First-principles data

We ran BEEF-vdW on LaAgGa2Al (Imm2) and found that its E_f is -0.45 eV/atom.